* Pd4Zn3In2 in C2/m: r2SCAN average atomic basin volume of palladium from Bader analysis 17.8 Å3, average atomic basin volume of zinc from Bader analysis 12.8 Å3, average atomic basin volume of indium from Bader analysis 15.6 Å3
* monoclinic C17H13NO4Ti in P2_1, #4: r²SCAN+rVV10 average atomic basin volume of nitrogen from Bader analysis 12.6 Å3, average atomic basin volume of hydrogen from Bader analysis 6.2 Å3, average atomic basin volume of titanium from Bader analysis 8.2 Å3, average atomic basin volume of carbon from Bader analysis 10.0 Å3, average atomic basin volume of oxygen from Bader analysis 16.1 Å3
* Ca3Ni7Sn2 in R-3m: r2SCAN average atomic basin volume of calcium from Bader analysis 13.4 Å3, average atomic basin volume of nickel from Bader analysis 17.0 Å3, average atomic basin volume of tin from Bader analysis 19.5 Å3
* NiIrAsO6 in P-31c: r²SCAN+U average atomic basin volume of nickel from Bader analysis 9.2 Å3, average atomic basin volume of iridium from Bader analysis 11.3 Å3, average atomic basin volume of arsenic from Bader analysis 6.0 Å3, average atomic basin volume of oxygen from Bader analysis 11.0 Å3